DFT results

formula, symmetry, case, functional, remark, result
bixbyite In2O3, Ia-3, "F on O's site next to Zn on In's site, charge 0, on the In site with 6 O at 2.13 to 2.23 Å", r2SCAN meta-GGA, such values missed their lab check, initial-state ΔBE(O 1s) vs. defect-free crystal (single atom at r = 3.3 Å from defect center) 0.11 eV; initial-state ΔBE(O 1s) vs. defect-free crystal (single atom at r = 3.5 Å from defect center) 0.26 eV; initial-state ΔBE(O 1s) vs. defect-free crystal (single atom at r = 3.6 Å from defect center) 0.00 eV; initial-state ΔBE(O 1s) vs. defect-free crystal (single atom at r = 4.3 Å from defect center) 0.04 eV; initial-state ΔBE(O 1s) vs. defect-free crystal (single atom at r = 4.4 Å from defect center) 0.12 eV
OH-terminated amorphous SiO2 (4.1 OH nm⁻²), -, "reaction C2H3O2* + H2O → AcOH + OH* at a full inhibitor layer of acetic acid (bound by AcOH + OH* → C2H3O2* + H2O; 3.4 per nm²), in-plane cell area 1.45 nm², pressure of the gas 10 Pa", transition-state theory on ωB97M-V//r2SCAN+rVV10, r2SCAN+rVV10 missed its lab check on layers' densities and losses; one patch of a glass that a learned potential made; the slab has a lower form, Arrhenius activation energy for desorption of the gaseous product at 250 °C 0.51 eV; log10[k_des(product) (s⁻¹)] at 250 °C 11.4
Pca2_1 ZrO2 (111) slab in vacuum (5 cation layers), -, "P along c, adsorption of 2 OH⁻ on the P+ surface and 2 H⁺ on the P− surface per 46 Å²", r2SCAN on r2SCAN+rVV10 geometries, not checked against measurements; includes the effect of the field from its faces' net charge, "slab energy in excess of the bulk crystal and free H2O at 0 K, divided by the total area of both surfaces 0.717 J/m2; formation energy relative to monoclinic P21/c bulk and gas-phase H2O at 0 K 254.9 meV per cation; total-energy change per pair of compensating surface charges, relative to the bare film, with H2O consumed (negative if favored) -1.802 eV"
reaction Ru(MeCp)2(g) + 12 HCOOH(g) → Ru(s) + 24 CO(g) + 19 H2(g), -, -, ωB97M-V with measured sublimation enthalpies, this method missed its lab check, ΔHr at 298 K 18.95 eV
a-InGaZnO4 (cooling rate 3 K/ps), -, "O atom (bonded to 1 In and 3 Zn; 3.34 Å from the defect) at an O vacancy holding one H (charge +1; as H on metal; the missing O was bonded to 2 Ga and 1 Zn; nearest metals Ga at 1.8 Å, Ga at 2.0 Å, Zn at 2.7 Å, Zn at 2.9 Å and Zn at 3.2 Å)", r2SCAN meta-GGA, "not checked against measurements; a learned potential made the glass; without the cell's charged background, about 0.2 eV higher per unit of positive charge; with the core hole its sign may differ", "initial-state oxygen 1s core-electron binding energy minus its mean value in the film without defects 0.32 eV; O 1s binding energy shift in the initial-state approximation, relative to the same atom without the defect -0.06 eV"
the gas-phase reaction AlH3(py) → AlH3 + pyridine, -, py: pyridine, a collision-limit estimate on CCSD(T)//PBE0-D3(BJ), not checked against measurements, log10 of an upper bound on the high-pressure rate constant in s⁻¹ at 200 °C 2.7; log10 of an upper bound on the high-pressure rate constant in s⁻¹ at 300 °C 5.1; log10 of an upper bound on the high-pressure rate constant in s⁻¹ at 400 °C 6.8
pristine RuAl (110) facet, -, "Cl atom (bonded to B) of intact adsorbed BCl3, adsorbate coverage of 1.00 per nm²", RPBE ΔSCF on r2SCAN+rVV10 geometries, "not checked against measurements; at best metastable, as a reacted form is lower; a charge-transfer final state, so the main line may lie higher", Cl 2p3/2 binding energy shift relative to Cl bonded to B in gas-phase BCl3 (work function of the adsorbate-free surface added) -1.55 eV
m-HfO2, -, "Fe_i defect, charge +1, spin 3/2, about Ci symmetry, nucleus: Hf with 7 O at 2.08 to 2.26 Å and 1 Fe at 2.48 Å, 2.48 Å from the atom with the most spin, mean of 2 alike", DD-PBE0 on HSE06 geometries, hardly checked against measurements for such a metal; the isotropic part lacks core polarization, ¹⁷⁷Hf Fermi contact hyperfine interaction -5.93 MHz; ¹⁷⁷Hf anisotropic hyperfine parameter b (A∥ = a + 2b) -0.51 MHz
the gas-phase reaction [Zn(NEtMe)2]2 → 2 Zn(NEtMe)2, -, -, a collision-limit estimate on r2SCAN-D4//PBE0-D3(BJ), not checked against measurements, log10 of an upper bound on the high-pressure rate constant in s⁻¹ at 200 °C 3.7; log10 of an upper bound on the high-pressure rate constant in s⁻¹ at 300 °C 6.7; log10 of an upper bound on the high-pressure rate constant in s⁻¹ at 400 °C 8.7
wurtzite Al0.75Sc0.25N doped with 12.5% La on the cation sites, -, "fully relaxed, single Al30Sc12La6N48 SQS", HSE06 hybrid DFT, not checked against measurements, a lattice parameter 3.336 Å; lattice parameter c 5.127 Å
Ge, "Fd-3m, No. 227", with an isotropic external pressure maintained at 4 GPa, RPBE, -, unit-cell parameter a 5.693 Å
H-covered Si(111) with one adatom bound to each topmost Si, -, "etch step (*Si)GeH2(OH) → *SiH + GeH(OH)(g) (GeH(OH) leaving), simulation box with 1.15 nm² in-plane area", r2SCAN+rVV10, -, "difference in outward supercell dipole between the transition state and the starting surface (TS minus surface) 0.01 e Å; Hirshfeld charge of the reacting Si in the TS 0.05 e; Hirshfeld charge of the reacting Ge in the TS 0.23 e; Hirshfeld charge of the reacting H in the TS -0.07 e; change in outward dipole moment per cell after the reaction step and removal of any gaseous product, relative to the surface before the step 0.17 e Å"
the reaction NiCp(NO)* → Ni(NO)* + (Cp)* on Ni/Si-terminated NiSi(111), -, -, optB88-vdW//rev-vdW-DF2, this method puts whole depositions too far uphill, reaction energy with each species adsorbed separately -0.38 eV
interstitial H near the interface of amorphous Hf0.5Zr0.5O2 on amorphous SiO2, -, "0.1 Å into the amorphous Hf0.5Zr0.5O2 from interface 1, bonded to 1 O at charge +1, bonded to 1 Hf at charge -1", TASK, one site in one model; includes a wider rearrangement of the stack; not converged with the cell's size; its depth differs with its charge; the same calculation in HSE06 missed its lab check, (+1/-1) charge transition level above the VBM of amorphous Hf0.5Zr0.5O2 3.17 eV
gas-phase reaction WO(OtBu)4 → WO(OH)(OtBu)3 + Me2C=CH2, -, -, ωB97M-V, -, "absolute value of the TS imaginary frequency 367 1/cm; d(C-H) of the breaking bond in the transition state 1.160 Å; d(O-C) of the breaking bond in the transition state 2.755 Å; dTS(O-H), forming bond 1.694 Å"
CCHCO* fragmentation step giving CHC* + CO* on an Ir(111) slab, -, -, r2SCAN+rVV10//rev-vdW-DF2, not checked against measurements, reaction energy with each species adsorbed separately -0.61 eV
the aqueous cleavage of the Si-N bond of Si(NH2)3-N(SiH3)2 (a cluster model of silicon nitride) by HF with acetic acid, -, "3 further explicit waters, etchant at 1 mol/L, its parts already together, associative path", B3LYP-D4/C-PCM, "this method missed its lab check; probably overstates the barrier, as another protonated group would leave first; another path, with a much lower barrier, may be taken instead; ωB97M-V's Si-N barriers are far below those from measured etch rates", free energy rise between the two structures that determine the ωB97M-V barrier (25 °C) 85.1 kJ mol⁻¹
the gas-phase dissociative ionization e⁻ + RuCl3(OH) → RuCl3 + OH⁺ + 2 e⁻, -, -, r2SCAN-D4//ωB97X-D3(BJ), not checked against measurements, thermochemical threshold at 0 K 15.64 eV
elementary step MoO2F2* + B* ⟶ MoO2F* + BF* on B-precovered Mo(110) at 23.2 B per nm², -, slab area 1.12 × 10⁻¹⁴ cm² per cell, harmonic transition-state theory on optB88-vdW//rev-vdW-DF2, "the same calculation in rev-vdW-DF2 missed its lab check on clean surfaces' barriers; may be too fast, as any rise to the separated fragments isn't counted", "log10 of the forward rate constant in s⁻¹ at 200 °C, per site at unit coverages 7.3; log10 of the forward rate constant in s⁻¹ at 300 °C, per site at unit coverages 8.2; log10 of the forward rate constant in s⁻¹ at 400 °C, per site at unit coverages 8.8"
GaP (gallium phosphide), "F-43m, No. 216", "positive Frank partial dislocation, b = 1/3⟨111⟩, line direction ⟨110⟩, stacking fault on (111), lowest-energy core structure found, dislocation dipole array with core separation 19 Å", dielectric-dependent r2SCAN hybrid on r2SCAN geometries, "the same calculation in HSE06 missed its lab check; the cell has little or no gap, so it may not be converged; bands overlap or are partly filled", "highest occupied electronic state of the two cores, referenced to the bulk valence band edge (bulk Eg = 2.35 eV) 0.90 eV; lowest empty electronic level of the two cores, referenced to the bulk Ev (Eg,bulk = 2.35 eV) 1.20 eV"
Hf2Si, I4/mcm, 0.2 at.% excess Hf, r2SCAN + transition-state theory with r2SCAN vibrations, this method missed its lab check on diffusion in compounds; a lower path may exist, "local Arrhenius slope −kB ∂ln D/∂(1/T) at 300 °C for net-transport, non-tracer D of whole formula units along c 2.57 eV; base-10 logarithm of the formula-unit diffusion coefficient for net, non-tracer transport parallel to c, in cm²/s, at 100 °C -37.9; base-10 logarithm of the formula-unit diffusion coefficient for net, non-tracer transport parallel to c, in cm²/s, at 300 °C -25.8; base-10 logarithm of the formula-unit diffusion coefficient for net, non-tracer transport parallel to c, in cm²/s, at 400 °C -22.4; pre-exponential factor of the net-transport (non-tracer) diffusion coefficient of whole formula units along the c axis 0.0007 cm²/s; c-axis activation volume for net diffusive transport of whole formula units (not tracer diffusion) 0.32 atomic volumes"
intact O2 molecule in the interstitial space of amorphous In–Ga–Zn oxide (In/Ga/Zn = 1/4/1), -, "adjacent to a void, where the charge 0 state is a triplet O2 molecule with one O bound to In (2.62 Å) and one bound to no metal", HISS, "a learned potential made the glass; not checked against measurements, and a related check on crystals missed; one site in one model; includes a lasting rearrangement of the glass", transition level (2-/0) below Ec 1.56 eV; acceptor level (1-/0) below Ec 1.93 eV
"single K atom on free-standing monolayer 1H-WS2 with a V_WS3 vacancy complex (one W and three neighbouring S, cut from the upper face)", -, -, rev-vdW-DF2 on r2SCAN+rVV10 geometries, the same calculation in r2SCAN+rVV10 missed its lab check, "E_bind at the most favourable binding site, free-atom reference, positive when bound 2.61 eV; ETS (through-sheet penetration, free atom = 0) 0.71 eV; energy of the most strongly bound site measured from the adatom state on the pristine sheet -1.43 eV; energy of the penetration transition state referenced to the adatom on the pristine sheet 1.88 eV"
H-passivated AlN(0001), -, "reaction GaCl3(g) + H* → GaCl2* + HCl(g) (exchange with a surface group; the molecule's Cl atom bonds to the surface group's H atom, and the rest of the molecule stays on the surface) at a surface Al atom, 0.75 ML H coverage, 1.00 nm² surface cell", r2SCAN+rVV10, other bonds change too, change in zero-point energy from the separated reactants to the separated products -0.01 eV
short-circuited Ru(0001)/wurtzite AlN(0001)/Ru(0001) capacitor, -, "12 cation planes thick, hcp Ru strained to fit the film, abrupt single-domain model", PBEsol on r2SCAN+rVV10 geometries, the same calculation in HSE06 missed its lab check; sensitive to the k-mesh, electron SBH at the interface on the tail side of the polarization vector 2.53 eV; n-type Schottky barrier with polarisation pointing towards the interface 2.72 eV; hole Schottky barrier height with polarization pointing away from the interface 1.70 eV; p-type SBH (polarization into the interface) 1.51 eV
amorphous SiO_x (x = 1.75) in a supercell of composition Si40O70, -, "reaction Si-O + HF → Si-F + H-O of one molecule with one Si-O bond, one representative reaction site, 1.63 Å bond, target Si linked to 3 O and 1 Si, leaving-group O linked to 2 Si at 147° to that bond", rev-vdW-DF2 on r2SCAN+rVV10 geometries, "barely checked against measurements; the glass is a bond-switching model; probably about 0.2 eV too low, to judge by coupled cluster on molecules; the attacked bond doesn't fully break", barrier height ΔE‡ relative to the infinitely separated molecule and glass 1.14 eV; reaction barrier measured from the molecule's most stable state beside the bond 1.40 eV
Pd5CdSe, P4/mmm, r2SCAN structure, r2SCAN + Boltzmann transport with a constant mean free path, "this method missed its lab check; a component's sign depends on the scattering that is assumed; the bands' parts of the mean Hall coefficient nearly cancel, so unequal scattering could change even its sign", "low-field ordinary Hall constant at 295 K for a field applied along the a direction (positive if hole-like) 4.10 ×10⁻¹⁰ m³/C; ordinary Hall resistivity per unit field ρH/B at 295 K for weak B along c (negative for electron-like conduction) -5.06 ×10⁻¹⁰ m³/C; ordinary Hall effect (OHE) coefficient averaged over orientations at 295 K (weak field, negative for electrons) 1.05 ×10⁻¹⁰ m³/C"
"interfacial Cl in the Rh(111)/N-TaN(0001) coincidence interface (N-terminated TaN, WC structure type)", -, "solute replacing Rh, d = 1.4 Å from the interface plane, solute density 1/1.00 nm⁻², coincidence cell 16:13, twist 13.9°, ε(TaN) = 1.5%, 1.5%", r2SCAN meta-GGA, "not checked against measurements; an idealized interface, with no sites tried inside the TaN", "dopant or impurity segregation energy, bulk Rh substitutional site as zero (negative if trapped) -0.88 eV"
Pd-Tl compound Pd2Tl, "Pnma, No. 62", "r2SCAN-relaxed structure, b < a < c", DFT (PBEsol), -, "ρλ along the a axis at constant λ 32.0 ×10⁻¹⁶ Ω m²; ρ₀λ product along b (constant mean free path approximation) 12.4 ×10⁻¹⁶ Ω m²; product of bulk resistivity and electron mean free path for current along c, with constant mean free path 10.4 ×10⁻¹⁶ Ω m²; ρλ product (constant mean free path, from the direction-averaged conductivity) 14.5 ×10⁻¹⁶ Ω m²"
an isolated pair of neutral Li and C atoms, -, "lowest electronic state found, positive if the C end is positive", scalar-relativistic r2SCAN, -, dipole at 0.6 Å internuclear separation -2.98 D; dipole at 0.7 Å internuclear separation -3.19 D; dipole at 0.8 Å internuclear separation -3.19 D; dipole at 0.9 Å internuclear separation -3.09 D; dipole at 1 Å internuclear separation -3.02 D; dipole at 1.1 Å internuclear separation -3.04 D
gas-phase dissociative electron attachment e⁻ + YMe2(OH) → YMe(OH)⁻ + CH3, -, -, B2GP-PLYP-D3(BJ)//ωB97X-D3(BJ), not checked against measurements, thermochemical threshold at 0 K 1.85 eV
β-Si3N4(0001) with 6.0 NH2 and 6.0 NH per nm², -, "Zr atom (in C6H18N3Zr; bonded to 3 N, and to 2 N of the surface) of the adsorbed product of the step N-H* + Zr(NMe2)4 → N-Zr(NMe2)3* + HNMe2, coverage 0.67 per nm²", r2SCAN+rVV10, the product may have lower forms, shortest Zr–N bond 2.08 Å; Zr-N bond length (max) 2.14 Å; minimum Zr–N bond distance to the substrate 2.14 Å; maximum Zr–N bond distance to the substrate 2.65 Å; height relative to the topmost heavy atom of the surface before adsorption 1.6 Å